DFT results

ScSbTe(100) slab in I4/mmm, t_film = 4.1 Å by r2SCAN+D3(BJ) -> conduction band minimum below the vacuum level 4.15 eV
Ca₂YZn₃(110) slab in P4/mmm, t_film = 7.6 Å by PBEsol -> work function φ 3.29 eV
Ba₃SeF₃ in R3̄, Sb_Se center, 1 out of 4 by HSE06 -> computed largest gap near EF 0.479 eV, computed gap between the highest occupied and lowest unoccupied levels 0.232 eV, net spin magnetic moment per cell 1 μ_B, maximum site-projected spin moment 0.021 μ_B
Nb₃Pd(010) slab in Cmmm, t_film = 6.6 Å by HSE12s -> density of states within about 0.2 eV of the Fermi energy 0.779 states/eV per atom
AuO(110) slab in P2₁/c, t_film = 7.8 Å by LDA -> computed band gap Eg 0.00 eV
Cd₅HgO₆ in C2/m by PET-MAD-S 1.6 (machine-learned potential) -> cell volume per atom 13.2 Å^3/atom
GeSe₂ (germanium(IV) selenide) in I4̄2d, Pt_Ge center, 1 out of 16 by HSE06 -> lattice constant a 6.069 angstrom, c lattice constant 9.328 angstrom, average of the 4 shortest interatomic distances from the doping site 2.397 angstrom, change in cell volume per atom -0.151 %
La3PdGe3 in Imm2, neutral Pd vacancy, 35-atom cell, from the pure elements by PET-OMAD-S (machine-learned potential) -> formation energy E_f 1.74 eV
ZrTaC₂(010) slab in Pmmn, t_film = 4.6 Å by optB88-vdW (remark: doubtful: it includes the strain energy of another functional's geometry) -> surface energy per unit area 2.01 J/m²
TaAsTe in Immm, (100) surface, 3.6 Å film by r2SCAN -> surface energy per unit area 0.89 J/m²
CdSnAsSb in Cc, (010) surface, 13.4 Å film by r2SCAN -> IP 4.97 eV
SrIn₆Ga₂ in P4/mmm, Ge_Ga center, 1 out of 8 by HSE06 -> density of states within about 0.4 eV of the Fermi energy 0.360 states/eV per atom
Ba₃WO₆ (tribarium tungstate) in C2/m, (010) slab, t_film = 6.1 Å by r2SCAN -> computed minimum direct energy gap 2.961 eV
La₃Ru₂ in R3̄c, V_La⁰ center, supercell size: 30 atoms, chemical potential limit: La-rich by HSE06 (remark: doubtful: it includes the strain energy of another functional's geometry) -> formation energy E_f 2.85 eV
BiGaO₂S in P4mm, P_S center, 1 out of 6 by r2SCAN -> net spin magnetic moment per cell 1 μ_B, maximum site-projected spin moment 0.313 μ_B
Sc₅Sb₄Bi in Immm, Scᵢ⁰ center, 30-atom cell, μi = μi(pure element) by HSE06 (remark: doubtful: it includes the strain energy of another functional's geometry) -> formation energy E_f 2.90 eV
Sr2CaPt4Ga3 in C222, Co substituting for Pt (site 3 of 3), 1 in 12 by r2SCAN -> density of states within about 0.4 eV of the Fermi energy 0.458 states/eV per atom
La₂Pd₃AgGe₄ in C222, Ga_Ge center (site 1 of 3), 1 out of 12 by rev-vdW-DF2 (remark: doubtful: it includes the strain energy of another functional's geometry) -> energy of substitution -0.16 eV
Fe4Zn3, (001) film, about 10 Å thick ({100} on the underlying cubic axes), with In for the outermost Zn by PBEsol -> magnetization M 1.21 μB/atom
Ti₂Mo₅ in R3̄m by vdW-DF-cx -> density of states within about 0.4 eV of the Fermi energy 0.790 states/eV per atom
NbAgIn₂ in P4/mmm, Mg_Ag center, 1 out of 8 by r2SCAN -> lattice constant a 4.372 angstrom, c lattice constant 4.066 angstrom, average of the 12 shortest interatomic distances from the doping site 3.032 angstrom, change in cell volume per atom 0.423 %
ScAgW₂O₈ in I4̄m2 by PET-MAD-S 1.6 (machine-learned potential) -> cell volume per atom 13.8 Å^3/atom
Y₃Co₂Sn₃ in P1̄, Pb_Sn center (3-fold site), 1 out of 12 by HSE12 -> density of states within about 0.4 eV of the Fermi energy 0.382 states/eV per atom
Fe₂Ge, (110)-oriented film, ~11 Å thick, outermost Fe replaced by Ru by LDA -> magnetization M 0.81 μB/atom
VAl₂Cl₈ in C2/c, Cl_V⁰ center, 44 atoms per supercell by M06-SX -> computed largest gap near EF 1.239 eV, computed gap between the highest occupied and lowest unoccupied levels 0.482 eV, net spin magnetic moment per cell 8 μ_B, maximum site-projected spin moment 2.707 μ_B
BaPd₂Ga(112̄0) slab in P6₃/mmc, t_film = 8.8 Å by PBEsol -> surface energy per unit area 0.91 J/m²
Ga5Al3As4Sb4 in Cm, neutral Al vacancy (site 3 of 3), 32-atom cell, from the pure elements by SG4 (remark: doubtful: it includes the strain energy of another functional's geometry) -> formation energy E_f 2.59 eV
Ca3Ag4Al7 in P-1, neutral Ag vacancy (6-fold site), 28-atom cell by LDA -> density of states within about 0.4 eV of the Fermi energy 0.402 states/eV per atom
Ag₂SnS₂Te in Cmc2₁ by GAM -> hole effective mass mh* harmonically averaged over directions 0.280 m_e
MgPt7Sb2P2 in C2/m, Ge substituting for Sb, 1 in 8 by r2SCAN -> lattice constant a 5.469 angstrom, cell parameter along the b axis 5.468 angstrom, c lattice constant 14.81 angstrom, average of the 5 shortest interatomic distances from the doping site 2.658 angstrom, change in cell volume per atom -0.562 %
ferberite (FeWO4) in P2/c, (001) surface, 9.8 Å film by PBEsol (remark: doubtful: this method may have relaxed the cell to another structure than the given one) -> IP 6.21 eV
1T-platinum disulphide, Na_Pt center, 1 out of 9 by rev-vdW-DF2 (remark: doubtful) -> net spin magnetic moment per cell 0.481 μ_B, maximum site-projected spin moment 0.047 μ_B